DFT results

Compound; Symmetry; Case; Functional; Result
CuO3V; Im-3; under biaxial strain of +1.6% in the (111) plane, other dimensions fixed; r2SCAN meta-GGA; "average distance from each atom to its closest neighbor 1.956 Å; shortest Cu nearest-neighbour distance 1.970 Å; maximum first-shell bond length around copper 2.598 Å"
CdCu7O8; P3m1; -1.5% biaxial strain in the (0001) plane, other dimensions held; r2SCAN meta-GGA; "average distance from each atom to its closest neighbor 1.916 Å; shortest Cd nearest-neighbour distance 2.150 Å; maximum first-shell bond length around cadmium 2.158 Å"